First-principles data

| Formula | Symmetry | Case | Method | Result |
|---|---|---|---|---|
| ReCr2O6 | P42/mnm | (001) surface, 9.0 Å film | HISS | ionization potential (IP) 4.91 eV |
| tetragonal Ba2 Ca1 Sr1(110) | P4mm, no. 99 | 16.9 Å slab | HISS+SOC | mean density of states in a window of roughly ±0.2 eV centred on E_F 1.159 states/eV per atom |
| hexagonal Hf3 Sb3 Ti2 | P63/mcm, no. 193 | - | PBEsol | E_form -0.57 eV/atom |
| trigonal Nb2 Ru3 Ti1(10-10) | P-3m1, no. 164 | 11.4 Å slab | rev-vdW-DF2 | work function Φ 4.20 eV |